Simulation summary

G₀W₀@r2SCAN, before the exciton gives Li2NiO3 (space group C2/m) a calculated G0W0 band gap without excitonic effects of 2.46 eV.
HSE06 predicts that CaO2 (space group Pa-3, no. 205) has a calculated bandgap energy of 5.73 eV.
r2SCANh predicts that Ba3InN (space group C2/m) has a calculated bandgap energy of 0.00 eV.
r2SCAN+U predicts that ZnNiGeO4 (space group Pnma, no. 62) has a theoretical density of 5.68 g/cm3 and an E_compound − E_competing phases of 74 meV atom⁻¹.
HSE06+D3 predicts that BaIn2Te4 (space group Cccm, no. 66) has a calculated smallest valence-to-conduction band separation at the same k-point of 1.84 eV, a calculated band gap with SOC of 1.31 eV, a theoretical density of 5.89 g/cm3 and an E_compound − E_competing phases of -52 meV atom⁻¹.
HSE06 predicts that Rb2NaScBr6 (space group Fm-3m, no. 225) has a calculated smallest valence-to-conduction band separation at the same k-point of 4.52 eV.
r2SCAN predicts that NiHf2N2 (space group I4/mmm, no. 139) has a net spin moment of 0.00 μB/atom.
r2SCAN+rVV10 predicts that Mg2Ga2Te2S3 (space group P-3m1) has a net spin moment of 0.00 μB/atom.